PBE run on cubic Ti12Al3InN4 in Im-3m, cubic (remark: doubtful: the cell and its end members may not have kept one structure) finished: alloy formation enthalpy from the Pm-3m parent compounds Ti3AlN and Ti3InN = 1.006 meV per atom